LAK on r2SCAN geometries predicts that an O atom (bonded to 1 In and 2 Ga at 1.88 to 2.23 Å) in low-density non-crystalline InGaZnO4 (mass density 5.24 g/cm³) (no defects, quench #1) (remark: such values missed their lab check; a learned potential made the glass) has a ¹⁷O C_Q of 4.21 MHz. r²SCAN predicts that polar orthorhombic ZrO2 (space group Pca2_1) with 6.25% of the cations replaced by La and 3.12% by Mo (relaxed lattice parameters and positions (zero stress), one Zr29La2MoO64 SQS, no configurational averaging) (remark: not checked against measurements) has a Hill bulk modulus, BH of 169 GPa and a GH of 88 GPa. r2SCAN+rVV10 predicts that MoO2Cl2 adsorbed on a full inhibitor layer of ethanol (bound by EtOH → C2H5O* + ½ H2; 5.9 per nm²) on bare Mo(110) (1.54 nm² cell) (remark: it binds more strongly between the inhibitors; the adsorbed precursor is ionized, so this holds only at about one per cell) has a shortest O–H distance between the molecule and an inhibitor (O in the molecule, H in the inhibitor) of 2.40 Å, a z-position of the precursor Mo relative to the top heavy atom of the undisturbed layer of 2.3 Å and a net QTAIM (Bader) charge of the adsorbed species of -0.66 e. transition-state theory on rev-vdW-DF2//r2SCAN+rVV10 predicts that the reaction O-[C8H11O2Si]* + Hf(NMe2)4 → O-Hf(NMe2)3* + [C8H11O2Si]NMe2 (Hf(NMe2)4 = tetrakis(dimethylamido)hafnium) at a full inhibitor layer of trimethoxy(phenyl)silane (bound by SiPh(OMe)3 + H* → SiC8H11O2* + CH4O; 2.1 per nm²), less one molecule per cell, on a-SiO2 (4.1 OH/nm²) (1.45 nm² surface unit cell, gas-phase pressure of 10 Pa) (remark: not checked against measurements; from a constrained structure, not a true saddle; one patch of a glass that a learned potential made; the reference layer relaxed to a lower form; the slab has a lower form; with estimated vibrations) has a log k (base 10, k in s⁻¹) for the surface reaction from the adsorbed state at 250 °C of -0.3. rev-vdW-DF2 on r2SCAN+rVV10 geometries gives a lone Pt atom on free-standing graphene with a divacancy edge-decorated by one H per rim atom (4 rim atoms) (remark: not checked against measurements; a trap on the path costs more to leave; the highest hop lies on one face, not in the crossing) an activation energy for penetration of the sheet from the site where it lands of 0.96 eV. B2GP-PLYP-D3(BJ)//ωB97X-D3(BJ) gives the gas-phase dissociative electron attachment e⁻ + AlMe2(Me-amd) → AlMe(Me-amd) + CH3⁻ (Me-amd: N,N'-dimethylacetamidinato) (remark: not checked against measurements) a thermodynamic threshold (T = 0 K) of 3.64 eV. r²SCAN predicts that a Zn atom (bonded to 4 O; 3.34 Å from the defect) at interstitial H (charge -1; as H on metal; nearest metals Zn at 1.6 Å, Zn at 1.8 Å, Zn at 1.9 Å, Zn at 3.3 Å and Zn at 3.4 Å) in amorphous Ga-Zn oxide (Ga:Zn = 1:5) (remark: not checked against measurements; a learned potential made the glass; usually not the lowest form at this charge; without the cell's charged background, about 0.2 eV higher per unit of positive charge; with the core hole its sign may differ) has a Zn 1s BE shift (initial state only) vs. mean Zn BE of the defect-free film of -0.18 eV and a Zn 1s binding energy shift without final-state effects, relative to the same atom in the absence of the defect of -0.42 eV. PBE0-D3(BJ)/SMD//B3LYP-D4 predicts that the aqueous cleavage of the Si-O bond of Si(OH)3-OSi(OH)3 (a cluster model of SiO2) by water (helped by H2SO4) (3 further explicit waters, etchant at 1 mol/L, its parts already together, associative path) (remark: this method missed its lab check; the change with temperature is unreliable) has a log10 of the pseudo-first-order Eyring rate constant per bond in s⁻¹ at 80 °C and 1 mol/L preassociated etchant of 0.3 and a log10 of the pseudo-first-order Eyring rate constant per bond in s⁻¹ at 160 °C and 1 mol/L preassociated etchant of 0.7. r2SCAN+rVV10 predicts that wz-AlN:Be,Si with 25% Be and 25% Si as percentages of all cation sites (relaxed lattice parameters and positions (zero stress), one Al24Be12Si12N48 SQS, no configurational averaging) (remark: not checked against measurements) has an a-axis length of 3.000 Å and a cell parameter c of 4.826 Å. scalar-relativistic LDA gives an isolated system of one neutral hydrogen atom and one neutral vanadium atom (lowest electronic state found, relative to the separated-atom limit) (remark: not checked against measurements) an interaction energy ΔE_int at 0.05 Å of 4680.1 eV, an interaction energy ΔE_int at 0.07 Å of 2980.2 eV, an interaction energy ΔE_int at 0.1 Å of 1774.9 eV, an interaction energy ΔE_int at 0.125 Å of 1257.3 eV, an interaction energy ΔE_int at 0.15 Å of 938.8 eV and an interaction energy ΔE_int at 0.2 Å of 576.7 eV. r2SCAN ΔSCF on r2SCAN+rVV10 geometries gives an O atom (in C3H8AlO2; bonded to H and Al) of the adsorbed product of the step O-AlMe(OiPr)* + H2O → O-Al(OH)(OiPr)* + CH4 (earlier: AlMe2(OiPr) monomer binds at O-H and loses Me as CH4) on hydroxyl-covered (0001) face of alpha-Al2O3 bearing 15.3 bridged OH groups per square nanometre (adsorbed at a surface density of 0.73 × 10¹⁴ per cm²) (remark: not checked against measurements; the product may have lower forms) an O 1s BE shift from O with 2 bonded H neighbors in H2O vapor of -4.58 eV, an initial-state contribution to the O 1s core-level shift relative to O bonded to 2 H in gas-phase H2O of -2.35 eV and a core-hole screening part of the O 1s CLS relative to O coordinated to 2 H in an isolated H2O molecule of -2.23 eV. PBEsol ΔSCF on r2SCAN geometries predicts that an oxygen vacancy in monoclinic hafnium oxide (charge 0, on the O site with 4 Hf at 2.14 to 2.25 Å, atom: O with 4 Hf at 2.11 to 2.29 Å, 2.5 Å from the defect) (remark: such values missed their lab check) has an O 1s XPS chemical shift vs. the equivalent site in the defect-free crystal of 0.08 eV and an O 1s BE shift referenced to the mean over O sites in the pristine host of 0.32 eV. rev-vdW-DF2 with spin-orbit coupling gives the polar AbA BcB configuration of parallel bilayer MoS2 (P⊥ = 4 GPa, sites bottom → top, anions uppercase) (remark: not checked against measurements) an absolute Γ-point VBM position (referenced to the vacuum above) of -5.472 eV, a fraction of the VBM state localized on layer 1 from the bottom of 46 %, a fraction of the VBM state localized on layer 2 from the bottom of 54 %, a K-valley conduction band edge Ec relative to the vacuum level on the upper side of -4.565 eV, a CBM weight on layer 1 from the bottom of 100 % and a CBM weight on layer 2 from the bottom of 0.00 %. transition-state theory on r2SCAN+rVV10 predicts that the reaction [C6H13S]* + MoCl5 → Cl* + [C6H13S]MoCl4 at a full inhibitor layer of hexanethiol (bound by HexSH → C6H13S* + ½ H2; 6.1 per nm²) on bare W(110) (1.48 nm² cell, gas at 10 Pa) (remark: not checked against measurements; each molecule is taken to wait as the bound ion; from a constrained structure, not a true saddle; the adsorbed precursor is ionized, so this holds only at about one per cell; the final products' energy is unknown; the top may be a constrained point on the way into the layer; with estimated vibrations) has a log10 of the site-normalized net reaction rate in s⁻¹ at 250 °C, with competing channels neglected of -23.9, a log10 of the site-normalized net reaction rate in s⁻¹ at 400 °C, with competing channels neglected of -18.7 and a log10 of the site-normalized net reaction rate in s⁻¹ at 550 °C, with competing channels neglected of -15.4. harmonic transition-state theory on optB88-vdW//rev-vdW-DF2 gives SiN(C(CH3)(NCH3))(CH3)* → Me-amd* + Si* on Ru(10-11) (Me-amd: N,N'-dimethylacetamidinate) (remark: the same calculation in rev-vdW-DF2 missed its lab check on barriers) a log₁₀ of the forward rate constant kf (s⁻¹) at 200 °C of 7.0, a log₁₀ of the forward rate constant kf (s⁻¹) at 300 °C of 8.3, a log₁₀ of the forward rate constant kf (s⁻¹) at 400 °C of 9.1 and a log₁₀(k_−1/s⁻¹), reverse step, per site with θ = 1 for each reacting adsorbate, T = 300 °C of 4.6. r²SCAN gives GaN in P63mc (wurtzite structure, under a constant hydrostatic pressure of 8 GPa, in tension along [2-1-10], other stresses relaxed, stress and strain counted from the hydrostatic state) a lowest phonon frequency at 20% tensile strain (small-supercell wavevectors, translational modes excluded, negative if imaginary) of 2.73 THz. r2SCAN+rVV10 gives perovskite BaSnO3 ((110) film at +2% biaxial strain, space group Cmmm) (remark: not checked against measurements) a VBM O fraction of 0.99, a CBM Sn fraction of 0.71 and a CBM O fraction of 0.29. ωB97M-V/C-PCM//B3LYP-D4 predicts that the aqueous oxidation of the Si-Ge bond of Si(GeH3)(OH)2-GeH3 (a cluster model of SiGe) by H2O2 with H3O⁺ (3 further explicit waters, etchant at 1 mol/L, its parts already together, multistep oxidation) (remark: this method missed its lab check; ωB97M-V's barriers for Ge and SiGe are far above those from measured etch rates) has a Gibbs free energy of activation ΔG‡ at 25 °C for the greatest climb from the reactants or any previously reached minimum of 69.1 kJ/mol and a log10 of the pseudo-first-order Eyring rate constant per bond in s⁻¹ at 25 °C and 1 mol/L preassociated etchant of 0.7. r2SCAN-D4/SMD//B3LYP-D4 gives the aqueous cleavage of the Ti-N bond of Ti(NH2)3-NHTi(NH2)3 (a cluster model of a nitrogen-rich nitride of Ti) by OH⁻ (hydrolytic pathway, 1 M etchant, 3 added explicit waters) (remark: this method missed its lab check; includes the metal's uptake of water; the metal may hold too few waters; forms with a further bridge, which can be much lower, were left out) a Gibbs free energy of the reactant complex relative to the separated reactants at 25 °C of -309.8 kJ/mol, a G(TS) − ΣG(isolated reactants) for Ti–N bond cleavage at 25 °C of -281.6 kJ/mol and a ΔG(separated reactants → product complex) at 25 °C of -301.1 kJ/mol. r²SCAN predicts that an O atom (bonded to 1 In, 1 Ga and 1 Zn; 3.99 Å from the defect) at interstitial H (charge +1; as a hydroxyl; nearest metals Zn at 2.6 Å, In at 2.6 Å, In at 2.6 Å, Zn at 3.0 Å and Ga at 3.0 Å) in amorphous In-Ga-Zn oxide (In:Ga:Zn = 2:1:1) (remark: such values missed their lab check; a learned potential made the glass) has a ¹⁷O C_Q of 3.97 MHz and a quadrupolar asymmetry parameter ηQ of 0.67. optB88-vdW//rev-vdW-DF2 gives AlH3(N(CH3)3)(a) → AlH2(N(CH3)3)(a) + H(a) on iridium(111) (remark: this method puts whole depositions too far uphill) a ΔrE for separately adsorbed species of -0.09 eV. r2SCAN with HSE06 band edges gives a substitutional silver impurity at the aluminum site in ordered In0.25Al0.75P in P-43m (atomically ordered alloy) (remark: a further charge may be stable) a most positive thermodynamically stable charge state of 1 e and a q_min (lowest stable charge state) of -2 e. r2SCAN-D4//ωB97X-D3(BJ) predicts that the gas-phase oxidative addition MoCp2 + NH3 → MoH(NH2)Cp2 (remark: the same calculation in ωB97M-V missed its lab check on activation energies) has a ΔH‡ (298 K, triplet path, vs. separated reactants) of 126.3 kJ/mol. HSE06 (relaxed in HSE06) gives nitrogen incorporated in place of oxygen in an amorphous oxide of In, Ga and Zn in the atomic ratio 2:3:1 (site mean, EF set to the CBM, μ values = ½E(N2) and ½E(O2)) (remark: a learned potential made the glass; not checked against measurements, and a related check on crystals missed) a formation energy at charge +1 of 5.66 eV, a formation energy at charge 0 of 4.74 eV and a formation energy at charge -1 of 3.52 eV. PBEsol predicts that anatase TiO2 with 2 In for Ti and 2 Sb for Ti in 8 formula units (lowest arrangement found, stress-free, space group P2221, the ideal anatase cell's axes a ≤ b, single domain at 0 K and fixed strain) (remark: the same calculation in r2SCAN+rVV10 missed its lab check) has a dielectric constant along b between fields of ±1 MV/cm of 21.6, an induced polarisation along the b axis at 1 MV/cm of 1.82 μC cm⁻² and a b-axis energy storage density (ESD) at 1 MV/cm of 0.91 J/cm³. r2SCAN-D4//ωB97X-D3(BJ) gives gaseous Si2H6 (name: disilane) an adiabatic ionization potential of 9.43 eV. a collision-limit estimate on PBE0-D3(BJ) predicts that the gas-phase reaction TaCl4(hmds) → TaCl4 + hmds (hmds: bis(trimethylsilyl)amido) (remark: not checked against measurements) has an upper-bound log10 k(p→∞) at 200 °C, with k in s⁻¹ of -18.2, an upper-bound log10 k(p→∞) at 300 °C, with k in s⁻¹ of -11.2 and an upper-bound log10 k(p→∞) at 400 °C, with k in s⁻¹ of -6.3. LAK + Boltzmann transport with a constant relaxation time predicts that RhSb in Pnma (r²SCAN geometry, b < a < c setting) (remark: the same calculation in r2SCAN missed its lab check on Hall coefficients for a constant mean free path; the mean Hall coefficient's sign depends on the scattering that is assumed) has an ordinary Hall effect (OHE) coefficient in a weak a-axis magnetic field at 295 K (negative for electrons) of 3.30 ×10⁻¹⁰ m³/C, an ordinary low-field Hall coefficient RH for B ∥ b at 295 K (negative for electrons) of -4.72 ×10⁻¹⁰ m³/C, a 295 K low-field ordinary Hall coefficient (B along c, electrons negative, holes positive) of 6.63 ×10⁻¹⁰ m³/C and a 295 K ordinary Hall coeff. (low field, avg. over directions, − for electrons, + for holes) of 1.73 ×10⁻¹⁰ m³/C. LAK + a wind-force scattering model gives a single Si self-diffusion hop by the vacancy mechanism in NiSi2 (nickel disilicide) in Fm-3m (jump vector (0, 0, 0.5) in fractional coordinates, jump length 2.69 Å) (remark: the same calculation in r2SCAN missed its lab check; the real crystal may never be dilute in its defects; its sign is often wrong in transition metals) an electron-wind coefficient K = Z*_wind ρ for current along the jump (negative for a push along the electron flow) of -68 uOhm cm. r²SCAN gives a substitutional hafnium impurity at the silicon site in β-silicon nitride a net atomic charge of Hf from Bader analysis, defect charge state 0 of 2.40 e, a net atomic charge of Hf from Bader analysis, defect charge state -1 of 2.13 e, a net atomic charge of Hf from Bader analysis, defect charge state -2 of 2.15 e and a net atomic charge of Hf from Bader analysis, defect charge state -4 of 2.13 e. scalar-relativistic r2SCAN gives an isolated pair of neutral Sb and Hg atoms (lowest electronic state found, the interaction energy over the bare nuclei's repulsion) (remark: not checked against measurements) a screening function at an interatomic distance of 2.6 Å of 4.68e-06, a screening function at an interatomic distance of 2.8 Å of -5.04e-06 and a screening function at an interatomic distance of 3 Å of -8.05e-06. transition-state theory on r2SCAN+rVV10 predicts that the reaction Ru(C6H6)(chd) → Ru(C6H6)* + chd (Ru(C6H6)(chd) = (benzene)(1,3-cyclohexadiene)ruthenium) on a-Ta2O5 (4.7 OH/nm²) (1.27 nm² surface unit cell, gas-phase pressure of 10 Pa) (remark: this method missed its lab check on sticking probabilities; a lower path may exist; one patch of a glass that a learned potential made; the saddle may be that of another motion; the slab has a lower form; with estimated vibrations) has a base-10 logarithm of the Arrhenius A factor for reaction from the adsorbed precursor state in s⁻¹ at 250 °C of 12.5 and a log k (base 10, k in s⁻¹) for the surface reaction from the adsorbed state at 250 °C of -10.5.